We ran GGA-PBEsol on ScPd₂Sn (space group P6₃/mmc) and found that its formation energy is -0.85 eV per atom.
We ran N12 on Ti₄N₃ (1 0 0) (space group I4/mmm) (10.4 Å thick film) and found that its calculated band gap is 0.00 eV.
We ran GGA-PBEsol on AuCu₄Ag₂In₂ (space group C2/m) and found that its calculated band gap is 0.00 eV.
We ran r2SCAN+rVV10 on a neutral Si vacancy (V_Si) in ScNbSi (space group I4/mmm) (30 atoms per supercell) and found that its density of states within about 0.4 eV of the Fermi level is 0.837 states/eV per atom.
We ran TASK on Pd incorporated on the Hf sublattice (Pd_Hf) in OII-hafnium dioxide (on 1 of 8 sublattice sites) (remark: doubtful) and found that its calculated widest gap near the Fermi level is 2.567 eV. Experiment gives undoped HfO2 (monoclinic, P21/c) a band gap of 5.7 eV.
When Nb₅Cr₄Al (1 0 1) (space group P4/mmm) (12.2 Å thick film) is calculated with r2SCAN meta-GGA, the work function is 3.97 eV.
We ran HSE06 hybrid DFT on Nb substituting for Si in alpha-cristobalite SiO2 (space group P41212) (12.5% Nb) and found that its net spin moment of the cell is 1 μB and its largest spin moment on one atom is 0.450 μB.
When LaScPd2Ga2 (space group P-3m1) is calculated with BLYP (remark: doubtful: it includes the strain energy of another functional's geometry), the formation energy is -0.82 eV per atom.
When Ca₅Zn₄Ga (space group P4/mmm) is calculated with N12 (remark: doubtful: it includes the strain energy of another functional's geometry), the formation energy is -0.18 eV per atom.
We ran rMS-RPBEl on MoWP₂O₈F₂ (space group P1̄) and found that its magnetic moment is 0.08 μB per atom.
When CaInN (space group P4/nmm) is calculated with optB88-vdW, the density of states within about 0.2 eV of the Fermi level is 0.126 states/eV per atom.
When MgLa₂Y (space group I4̄m2) is calculated with GGA-PBEsol (remark: without LO-TO splitting), the highest zone-center phonon is 192 cm⁻¹.
When TaW₄S₈Se₂ (space group Cm) is calculated with rVV10, the formation energy is -0.86 eV per atom.
We ran PET-OMat-S (machine-learned potential) on TiWO₅ (0 1 0) (space group Cm) (9.4 Å thick film) and found that its surface energy is 0.71 J/m².
When Cs2Rb2RhO4 (space group Cm) is calculated with HSE06 hybrid DFT, the largest spin moment on one atom is 1.708 μB, the median energy of the optical transitions is 7.836 eV and the energy of mixing from Cs4RhO4 and Rb4RhO4 in the C2/m structure is 6.894 meV/atom.
We ran GGA-PBEsol on Sc₅IrZn₄ (space group P4/mmm) and found that its formation energy is -0.51 eV per atom.